DFT results

[r2SCAN+rVV10 on rescaled r2SCAN geometries] MoP (P6̄m2, hexagonal), Oᵢ, p(O₂) = 1 bar, compound formation neglected (remark: not checked against measurements): log10 of the oxygen solubility (atoms per host atom) at 100 °C = -7.3, log10 of the oxygen solubility (atoms per host atom) at 400 °C = -6.3, log10 of the oxygen solubility (atoms per host atom) at 800 °C = -5.8